Computed values

When monoclinic ordered Sn0.2Si0.2Ge0.6 (#12) is calculated with HSEsol, the ΔE_mix vs. C2/m SnSi4 and C2/m SnGe4 is 0.291 meV atom⁻¹.